| formula | symmetry | system | functional | remark | result |
|---|---|---|---|---|---|
| delafossite LaCuO2 | R-3m | (11-20) surface, 7.6 Å film | PBEsol | - | electron affinity 1.57 eV |
| HfZrO4(110) slab | No. 88 | d_slab = 5.4 Å | WC | - | electron affinity 2.26 eV |
| IrPtGeSi(100) slab | No. 31 | d_slab = 10.8 Å | PBEsol | - | surface energy 1.95 J/m2 |
| FeCoO2(110) slab | No. 123 | d_slab = 4.2 Å | PBEsol | not the ground state | mean distance to the nearest neighbour 2.038 Å; distance between the film's outermost nuclei 2.356 Å; shortest distance between two atoms 2.017 Å |